{"compound": "GaLiPo2", "space_group": "I-42d", "method": "G0W0@r2SCAN", "one-shot GW band gap [eV]": 1.69}
{"compound": "KPtN", "space_group": "P42/mmc", "system": "(001) surface", "method": "r2SCAN", "E_vac − EF [eV]": 5.22}
{"compound": "Bi2O4Pd", "space_group": "P4/ncc", "method": "HSE06", "calculated smallest valence-to-conduction band separation at the same k-point [eV]": 2.11, "calculated band-gap energy (incl. SOC) [eV]": 1.43}
{"compound": "(311) ordered AlSb0.75As0.25 surface", "space_group": "P-43m", "method": "r2SCAN+rVV10", "E_surf [J/m²]": 0.92}
{"compound": "BeCdGe2P4", "space_group": "I-4", "method": "derived from a search for surface states (r2SCAN)", "surface-to-bulk band gap ratio (semilocal DFT) [%]": 96}
{"compound": "wurtzite beryllium selenide", "method": "a fit to the RPA's screening (on r2SCAN's bands)", "inverse range of the dielectric screening [Å⁻¹]": 1.27}
{"compound": "ZrSnTe4", "space_group": "Cmc21", "method": "HSE06", "calculated band gap [eV]": 0.50}
{"compound": "monoclinic BiO3Sr", "method": "r2SCAN, at 0 K, by one route", "Psp [μC/cm²]": 0}
{"compound": "LaAl2Si2", "space_group": "P-3m1", "method": "r2SCAN+rVV10", "bulk modulus B0 [GPa]": 79}
{"compound": "AsMoNaO6", "space_group": "Pna21", "method": "HSE06", "calculated smallest valence-to-conduction band separation at the same k-point [eV]": 4.14}
{"compound": "Rb2NaInCl6", "space_group": "Fm-3m", "method": "HSE06", "calculated smallest valence-to-conduction band separation at the same k-point [eV]": 4.64}
{"compound": "(110) BiPtS surface", "space_group": "P213", "method": "r2SCAN", "E_surf [J/m²]": 0.56}
{"compound": "As3Sc4Te", "space_group": "Cmmm", "method": "r2SCAN", "volume per atom [A^3/atom]": 21.7}
{"compound": "Ca3Ga2Sn2", "space_group": "Immm", "system": "sulfur at an interstitial site (S_{i})", "method": "r2SCAN", "E_bind (single S interstitial) [eV]": 1.59, "V(host + one S atom) − V(host) [Å^3]": 17.7, "difference in total cell magnetic moment (with minus without one interstitial S atom) [μB]": 0.00}
{"compound": "BeCdO2", "space_group": "I-42d", "method": "r2SCANh", "volume per atom [A^3/atom]": 10.3}
{"compound": "zinc-blende beryllium telluride", "system": "atoms: as cut", "experiment": "band gap 2.8 eV", "method": "G0W0@r2SCAN", "one-shot GW band gap [eV]": 3.24}
{"compound": "Ga3PSe3", "space_group": "Pmn21", "method": "the study of doping limits (r2SCAN, against HSE06's band edges)", "CBM energy minus n-type Fermi-level pinning energy [eV]": 0.37, "p-type Fermi-level pinning energy above the valence-band maximum [eV]": -0.20}
{"compound": "(101) LaSb3Se6 surface", "space_group": "P21/m", "method": "r2SCAN", "E_surf [J/m²]": 0.14}
{"compound": "(011) Cu6Dy3Sn5 surface", "space_group": "Immm", "method": "r2SCAN+rVV10", "E_vac − EF [eV]": 4.29}
{"compound": "AlNi6Zn5", "space_group": "P2/m", "method": "r2SCAN", "bulk modulus B0 [GPa]": 171}
{"compound": "Bi16O56Ti15Zr", "space_group": "P-1", "method": "r2SCAN", "total magnetic moment per atom [μB per atom]": 0.00}
{"compound": "Cd2SSe2Zn", "space_group": "Cmc21", "method": "G0W0 with spin-orbit coupling", "calculated band gap [eV]": 2.19}
{"compound": "LaMnSi", "space_group": "P4/nmm", "method": "PBEsol", "mass per unit volume [g/cc]": 6.23, "energy relative to the most stable decomposition products [meV per atom]": 45, "DOS at EF [per eV per atom]": 0.76}
{"compound": "(110) Au2Lu2Sn surface", "space_group": "P4/mbm", "method": "r2SCAN", "E_surf [J/m²]": 1.25}